## Fe2Co2PtNi [P-3m1], (10-10) surface, 7.0 Å film
BEEF-vdW results
remark: doubtful: the cells may differ in a second way, such as a distortion that only some of them made, so their differences needn't come from the stated change
work function φ: 4.8 eV

## ScPdGa [P-62m, #189], (10-10)-oriented surface, slab thickness = 18.9 Å
DFT (r2SCAN) results
work function φ: 3.8 eV

## Bi₅Se₈ [F-43m, #216], (001)-oriented surface, slab thickness = 11.9 Å
r2SCAN+D4+SOC results
work function φ: 5.4 eV

## Ni₂GaGe₂ [Pmmn, #59], (100)-oriented surface, slab thickness = 8.0 Å
hybrid DFT (HSE06) results
remark: doubtful
work function φ: 4.6 eV

## ZrTi₂Nb₆ [C2/m, #12], (001)-oriented surface, slab thickness = 14.0 Å
WC results
work function φ: 4.0 eV

## Zr₃Nb₂N₅ [C2/m, #12], (100)-oriented surface, slab thickness = 13.8 Å
hybrid DFT (HSE06) results
work function φ: 4.7 eV

## Y₄Zn₃Sn [R-3m, #166], (10-10)-oriented surface, slab thickness = 4.4 Å
DFT (PBEsol) results
work function φ: 3.3 eV

## Fe₂CoPdNi₂ [C2/m, #12], (100)-oriented surface, slab thickness = 11.3 Å
DFT (PBEsol) results
work function φ: 4.4 eV